DFT results

When tetragonal InAlP$_2$ (space group I-42d) is calculated with r2SCAN, the average Bader volume per In atom is 20.9 Å^3, the average Bader volume per Al atom is 6.4 Å^3 and the average Bader volume per P atom is 32.2 Å^3.
We ran r2SCAN on KRhO2 (space group R-3m) and found that its average Bader volume per K atom is 15.8 Å^3, its average Bader volume per Rh atom is 12.8 Å^3 and its average Bader volume per O atom is 10.8 Å^3.
We ran r2SCAN on orthorhombic RbC$_6$O$_2$Br$_4$ (space group P2$_1$2$_1$2$_1$) and found that its average Bader volume per Rb atom is 28.1 Å^3, its average Bader volume per C atom is 9.2 Å^3, its average Bader volume per O atom is 17.6 Å^3 and its average Bader volume per Br atom is 36.1 Å^3.
When ScVCu4Zn2 (space group P4/mmm) is calculated with r2SCAN, the average Bader volume per Sc atom is 10.3 Å^3, the average Bader volume per V atom is 10.8 Å^3, the average Bader volume per Cu atom is 14.8 Å^3 and the average Bader volume per Zn atom is 13.8 Å^3.
When ScMn6Sn2Ge4 (space group P6/mmm) is calculated with r2SCAN, the average Bader volume per Sc atom is 11.2 Å^3, the average Bader volume per Mn atom is 12.2 Å^3, the average Bader volume per Sn atom is 20.5 Å^3 and the average Bader volume per Ge atom is 18.1 Å^3.
We ran r2SCAN+rVV10 on GdYPBr2 (space group P3m1) and found that its average Bader volume per Gd atom is 17.7 Å^3, its average Bader volume per Y atom is 15.4 Å^3, its average Bader volume per P atom is 29.7 Å^3 and its average Bader volume per Br atom is 36.7 Å^3.
When monoclinic Fe$_3$Ni$_7$Pd$_2$ (space group C2/m) is calculated with r2SCAN, the average Bader volume per Fe atom is 10.5 Å^3, the average Bader volume per Ni atom is 11.4 Å^3 and the average Bader volume per Pd atom is 14.8 Å^3.
We ran r2SCAN on Rb5Cd2Tl11 (space group Amm2) and found that its average Bader volume per Rb atom is 35.6 Å^3, its average Bader volume per Cd atom is 21.9 Å^3 and its average Bader volume per Tl atom is 40.0 Å^3.
We ran r2SCAN on GaNb(PO4)2(SO4) (space group Cc) and found that its average Bader volume per Ga atom is 6.5 Å^3, its average Bader volume per Nb atom is 9.0 Å^3, its average Bader volume per P atom is 2.8 Å^3, its average Bader volume per S atom is 3.4 Å^3 and its average Bader volume per O atom is 15.9 Å^3.
When tetragonal V$_5$Cr$_4$Al (space group P4/mmm) is calculated with r2SCAN, the average Bader volume per V atom is 12.0 Å^3, the average Bader volume per Cr atom is 14.1 Å^3 and the average Bader volume per Al atom is 15.0 Å^3.
When pyrochlore Lu$_2$Ge$_2$O$_7$ is calculated with r2SCAN, the average Bader volume per Lu atom is 11.4 Å^3, the average Bader volume per Ge atom is 6.1 Å^3 and the average Bader volume per O atom is 11.9 Å^3.
We ran r2SCAN on hexagonal MgPdPt (space group P6$_3$/mmc) and found that its average Bader volume per Mg atom is 5.2 Å^3, its average Bader volume per Pd atom is 19.5 Å^3 and its average Bader volume per Pt atom is 21.4 Å^3.
We ran r2SCAN on hexagonal AcAg$_2$ (space group P6/mmm) and found that its average Bader volume per Ac atom is 27.7 Å^3 and its average Bader volume per Ag atom is 26.9 Å^3.
We ran r2SCAN+rVV10 on orthorhombic YAg$_5$Te$_4$ (space group Immm) and found that its average Bader volume per Ag atom is 23.0 Å^3, its average Bader volume per Y atom is 16.9 Å^3 and its average Bader volume per Te atom is 35.3 Å^3.
When KCeCuCl6 (space group C2/c) is calculated with r2SCAN+rVV10, the average Bader volume per K atom is 21.7 Å^3, the average Bader volume per Ce atom is 19.1 Å^3, the average Bader volume per Cu atom is 11.4 Å^3 and the average Bader volume per Cl atom is 33.6 Å^3.
When tetragonal MgZrIrPt (space group I-4m2) is calculated with r2SCAN, the average Bader volume per Mg atom is 5.2 Å^3, the average Bader volume per Zr atom is 12.4 Å^3, the average Bader volume per Ir atom is 24.8 Å^3 and the average Bader volume per Pt atom is 24.2 Å^3.